At the RPBE//r2SCAN+rVV10 level, the reaction GaCl(g) → GaCl* (adsorption of a growth species) on clean GaN(0001̄)-(2×2) with Ga adatoms (1.05 nm² cell) (remark: not checked against measurements; a bond of the slab itself opens; includes a rearrangement of the surface) shows an adsorption energy (negative if bound) of -1.52 eV. According to CCSD(T)//PBE0-D3(BJ), the gas-phase reaction GaMeF2 → GaF2 + Me (remark: not checked against measurements) has a bond dissociation enthalpy at 298 K of 331.5 kJ/mol. According to r²SCAN, an O atom (bonded to 4 In; 3.27 Å from the defect) at an O vacancy (charge 0; the missing O was bonded to 2 In and 2 Zn; nearest metals In at 1.4 Å, Zn at 2.0 Å, Zn at 2.0 Å, Zn at 3.3 Å and Ga at 3.3 Å) in amorphous InGaZnO4 (cooled at 270 K/ps) (remark: such values missed their lab check; a learned potential made the glass; the structure isn't a minimum in HSE06; includes a lasting rearrangement of the glass) has a quadrupole coupling C_Q of ¹⁷O of 1.49 MHz and a field-gradient asymmetry η of 0.51. According to rev-vdW-DF2//r2SCAN+rVV10, atomic O adsorbed on α-cristobalite SiO2(101) with 2.4 OSiMe3 and 2.4 OH per nm² (coverage 0.61 per nm², reacted: CH3O (with CH3 from the surface, on Si)) (remark: not checked against measurements; one of several forms of this termination; other products may be lower) has a reactive adsorption energy from the gas (negative if exothermic) of -5.87 eV. At the r2SCAN+rVV10 level, polar orthorhombic (Pca2_1) ZrO₂, Mo on 6.25% of cation sites, compensating cation vacancies on 3.12% of cation sites (stress-free, one quasi-random Zr29Mo2O64 cell, uniform polarization reversal with the polar and spacer layers swapping roles) (remark: not checked against measurements; the saddle didn't fully converge; the band's highest image may be no saddle; another path to the same state is lower) shows a switching barrier of 93.2 meV per formula unit. At the HSE06+rVV10 on r2SCAN+rVV10 geometries level, a single Ag adatom on suspended graphene containing a H-passivated divacancy, one H on each of its 4 edge atoms (remark: not checked against measurements) shows a barrier to pass through the sheet from where it lands of 2.56 eV. At the RPBE level, Rh (fcc) sigma-3 (111)[11̄0] symmetric tilt grain boundary containing S (one solute atom per 0.75 nm²) (remark: the same calculation in r2SCAN missed its lab check) shows a segregation energy from a substitutional site in bulk Rh (negative if bound) (most stable site) of -0.08 eV. According to r2SCAN molecular dynamics, one impact of a neutral 35 eV Ar atom on uncovered (1̄11) face of HfO₂ in the monoclinic phase (incident along the normal, on a line that passes 0.80 Å from O 1.2 Å below the top and 1.59 Å from Hf 1.2 Å below the top, slab at 0 K, depths below the host's highest atom, negative above it) (remark: one trajectory, not a mean) has a gain in potential energy (at 1 fs) of -0.03 eV, a gain in potential energy (at 6 fs) of -0.05 eV, a gain in potential energy (at 11 fs) of 0.11 eV, a gain in potential energy (at 16 fs) of 1.39 eV, a gain in potential energy (at 21.3 fs) of 7.31 eV and a gain in potential energy (at 29.2 fs) of 16.72 eV. According to r2SCAN+rVV10, a free-standing (100) slab of monoclinic (P21/c) Hf₀.₅Zr₀.₅O₂ with 6 cation layers (Hf and Zr in alternate planes, at -1.5% biaxial strain, bare) (remark: not checked against measurements) has an in-plane stress along the cell's 5.13 Å edge (of the equally strained bulk crystal, positive if tensile) of -7.21 GPa, an in-plane stress perpendicular to the cell's 5.13 Å edge (of the equally strained bulk crystal, positive if tensile) of -4.58 GPa, an in-plane shear stress magnitude along the cell's 5.13 Å edge (of the equally strained bulk crystal) of 0.02 GPa, a surface stress along the cell's 5.13 Å edge (positive if tensile) of 1.57 N/m, a surface stress perpendicular to the cell's 5.13 Å edge (positive if tensile) of -0.86 N/m and a magnitude of the shear surface stress along the cell's 5.13 Å edge of 0.00 N/m. At the HSE06 ΔSCF on r2SCAN+rVV10 geometries level, a surface Al atom (bonded to 5 O, and to O of the adsorbate; 2.0 Å below the adsorbate-free surface's top heavy atom) beside intact adsorbed butanal on amorphous Al2O3 with 7.2 OH per nm² (coverage 0.90 per nm²) (remark: one small patch, and a learned potential made the glass; the surface is metastable, as it has a lower form) shows a core-level Al 2p3/2 binding-energy shift (relative to the substrate's own line) of 0.65 eV. At the r2SCAN+rVV10 level, a gain peak (mostly the symmetric Si-H stretch of SiH2 bonded to I and N) in the infrared difference spectrum (after less before, reacting groups only, field normal to the surface, 20 cm-1 line width) of the step N-H* + SiH2I2 → N-SiH2I* + HI on β-Si₃N₄(0001) with NH₂ and NH coverages of 6.0 and 6.0 nm⁻² (1.5 nm² cell) (remark: not checked against measurements; the product may have lower forms) shows an infrared intensity gained (per cell, as that of one line of the same height) of 13 km/mol. At the B3LYP-D4/C-PCM level, transition state 1 in the aqueous-phase Hf–O scission of the HfO₂ model cluster Hf(OH)₃-OHf(OH)₃ by HCl (3 further explicit waters, etchant at 1 mol/L, its parts already together, a path on which the metal first binds the new group; at this point: Hf-Cl forms) shows a Hf-O distance (bond to the leaving group) of 2.162 Å, a magnitude of the imaginary frequency of 82 cm-1, a Hf-Cl distance (forming bond) of 3.120 Å and an angle between the forming bond and the bond to the leaving group of 77 degrees. At the PW6B95-D3(BJ)//ωB97X-D3(BJ) level, the product complex of the gas-phase reaction Si(CH3)3(NHSi(CH3)3) + Si(OH)(NH2)3 → Si(CH3)3(OSi(NH2)3) + Si(CH3)3(NH2) (singlet; second reactant: a molecular model of a silanol on nitride; surface modeled: silicon nitride) (remark: not checked against measurements) shows an enthalpy at 298 K relative to the separated reactants of -83.8 kJ/mol. At the scalar-relativistic r2SCAN level, an isolated Sb⁰–La⁰ atom pair (lowest electronic state found, positive if the La end is positive) shows a dipole moment (1.4 Å apart) of 5.16 D, a dipole moment (1.5 Å apart) of 3.89 D, a dipole moment (1.6 Å apart) of 1.89 D, a dipole moment (1.8 Å apart) of 3.08 D, a dipole moment (2 Å apart) of 2.16 D and a dipole moment (2.2 Å apart) of 5.44 D. At the r2SCAN-D4/SMD//B3LYP-D4 with 12 explicit outer waters level, the aqueous equilibrium [Cu(H2PO4)(H2O)4]⁺ ⇌ [Cu(HPO4)(H2O)4] + H⁺ (ligand, in any protonation state: phosphate) (remark: the same calculation in ωB97M-V/SMD missed its lab check; the method's mean absolute error on like measurements is 2.6 log units) shows a pKa at 25 °C of -2.8. At the ωB97X-D3(BJ) level, the prereaction complex for the ligand exchange Rh(CH₂CHCH₂)₃(g) + AlH(CH₃)₂(g) → RhH(CH₂CHCH₂)₂(g) + Al(CH₂CHCH₂)(CH₃)₂(g) (singlet) shows a Al-C distance (bond that the reaction forms) of 2.93 Å and a Al-C Mayer bond order (bond that the reaction forms) of 0.03. According to DD-PBE0 on r2SCAN+rVV10 geometries, RP-structured Sr₂TiO₄ ((001) film at -3% biaxial strain, space group Cmce) (remark: not checked against measurements) has a calculated band gap of 4.1 eV. At the CCSD(T)//ωB97X-D3(BJ) level, the loss of NH₃ from AlCl₃(NH₃) to give AlCl₃ in the gas phase (remark: not checked against measurements) shows a bond dissociation energy at 0 K of 1.58 eV. At the RPBE level, the S_Ni substitutional defect at the (101) twin boundary in MnP-type NiSi (one solute atom per 1.01 nm²) (remark: not checked against measurements; the fracture surfaces are metastable) shows a Rice-Wang change in the work of separation per solute atom (negative if embrittling) (solute left where the cleavage finds it) of -2.30 eV. At the rev-vdW-DF2 level, surface-bound AlH(CH₃)₂F on aluminum-terminated Al₃Ti(110) shows a shortest bond from adsorbate F to surface Al of 1.86 Å, a shortest bond from adsorbate H to surface Al of 1.73 Å, a Al-C bond length within the adsorbate of 1.96 Å, a Al-F bond length within the adsorbate of 1.83 Å and a Al-H bond length within the adsorbate of 1.73 Å. At the rev-vdW-DF2 level, cyclo[C(CH2CH3)CH2CH2CH2CH] adsorbed on Mo(110) shows a zero-point energy change on adsorption of -0.11 eV, a net Bader charge on the adsorbate of -0.75 e, a work function change on adsorption (one adsorbate per 1.12 nm²) of -0.92 eV and a highest harmonic wavenumber of the adsorbate of 3010 cm-1. According to PBE0-D3(BJ), the gas-phase reaction V(NtBu)(OtBu)3 → V(NtBu)(OH)(OtBu)2 + Me2C=CH2 has a magnitude of the transition state's imaginary frequency of 811 cm-1, a C-H distance in the transition state (breaking bond) of 1.186 Å, a O-C distance in the transition state (breaking bond) of 2.460 Å and a O-H distance in the transition state (forming bond) of 1.570 Å. At the HSE level, an O vacancy with 2 La in place of Hf and Zr beside it near the interface of orthorhombic Hf0.5Zr0.5O2(100) on amorphous SiO2 (0.3 Å into the orthorhombic Hf0.5Zr0.5O2 from interface 1) (remark: one site in one model; shallow levels aren't counted) shows a stable charge with the Fermi level at the VBM of orthorhombic Hf0.5Zr0.5O2 of 0.00 e and a stable charge with the Fermi level at the CBM of orthorhombic Hf0.5Zr0.5O2 of -2 e. At the r2SCAN-D4//ωB97X-D3(BJ) level, the gas-phase dissociative electron attachment e⁻ + HiPr-fmd → (CH3)2CHNCHNH + iPr⁻ (parent molecule: N,N'-diisopropylformamidine) (remark: not checked against measurements) shows a thermochemical threshold energy at 0 K of 3.47 eV. According to r2SCAN-D4//ωB97X-D3(BJ), gaseous SnH3(NMe2) (name: (dimethylamido)trihydridotin) (remark: not checked against measurements; the ion is at best metastable) has an adiabatic electron affinity of 0.05 eV and an anion vertical detachment energy of 1.26 eV. According to rev-vdW-DF2//r2SCAN+rVV10, initially clean Ge(100)-p(2×2) with buckled dimers after adsorption of 6.3 HF molecules per nm² (1.28 nm² cell) (remark: a rebuilt layer, which a real surface needn't reach; r2SCAN+rVV10 missed its lab check on level shifts) has a shift of the vacuum level from the unmodified surface (against the potential deep in the slab) of 0.93 eV. At the scalar-relativistic r2SCAN level, an isolated Ca⁰–W⁰ atom pair (lowest electronic state found, classical scattering by the repulsive part of the potential, by centre-of-mass energy) (remark: not checked against measurements) shows a momentum-transfer cross section (at 100 eV) of 4.20 Å², a momentum-transfer cross section (at 300 eV) of 2.63 Å², a momentum-transfer cross section (at 1000 eV) of 1.45 Å² and a momentum-transfer cross section (at 3000 eV) of 0.762 Å². At the r2SCAN+rVV10 with PBEsol's Born charges and ε∞ level, Dy/Ta co-substituted rutile TiO₂ (1 Dy and 1 Ta per 8 f.u., each replacing one Ti) (lowest arrangement found, stress-free, space group Cm, the ideal rutile cell's axes a ≤ b, single domain at 0 K and fixed strain) (remark: this method missed its lab check; a very soft mode makes the permittivity uncertain along one axis; the cell is polar, so this may be a frozen ferroelectric's response; undoped rutile TiO2 comes out much too soft) shows a mean static permittivity of 186, a static permittivity along a of 230, a static permittivity along b of 230 and a static permittivity along c of 99.7. According to r2SCAN + spin-orbit coupling, CsCl-type CdY (r2SCAN structure) has a ballistic conductance per area (across the (001) plane) of 0.522 ×10¹⁵ S/m², a ballistic conductance per area (across the (110) plane) of 0.585 ×10¹⁵ S/m² and a ballistic conductance per area (across the (111) plane) of 0.593 ×10¹⁵ S/m². At the transition-state theory on r2SCAN+rVV10 level, the reaction Hf(NMe2)4 → C8H23HfN4* + H* (by C-H scission; Hf(NMe2)4 = tetrakis(dimethylamido)hafnium) at a full inhibitor layer of trichloro(propyl)silane (bound by Si(nPr)Cl3 → SiC3H7Cl* + 2 Cl*; 1.3 per nm²) on bare Ru(0001) (1.57 nm² cell, gas at 10 Pa) (remark: not checked against measurements; with estimated vibrations) shows a Arrhenius activation energy of the reaction from the adsorbed state (250 °C) of 0.42 eV, a log10 of the prefactor of the reaction from the adsorbed state in s⁻¹ (250 °C) of 13.1, a log10 of the rate constant of the reaction from the adsorbed state in s⁻¹ (250 °C) of 9.1, a log10 of the reverse rate constant in s⁻¹ (250 °C) of 4.8 and a log10 of the reaction probability per collision (250 °C) of 0.0. According to r²SCAN, one impact of a neutral 8 eV He atom on adsorbate-free W(100) (incident along the normal, on a line that passes 0.19 Å from W 1.5 Å below the top and 0.21 Å from W 4.7 Å below the top, slab at 0 K, at the moment of the greatest force on the projectile) (remark: not checked against measurements; one trajectory, not a mean) has a potential energy (relative to the slab at rest and the projectile far away) of 7.35 eV. According to GGA-PBEsol, polar orthorhombic (Pca2_1) Hf₀.₅Zr₀.₅O₂, Mo on 12.5% of cation sites, compensating cation vacancies on 6.25% of cation sites (stress-free, one quasi-random Zr14Hf12Mo4O64 cell, single domain, axis 1 the long one and 3 along the polarization as counted from fluorite) (remark: not checked against measurements) has an elastic constant C11 of 196 GPa, an elastic constant C22 of 277 GPa, an elastic constant C33 of 276 GPa, an elastic constant C23 of 107 GPa, an elastic constant C13 of 61 GPa and an elastic constant C12 of 96 GPa.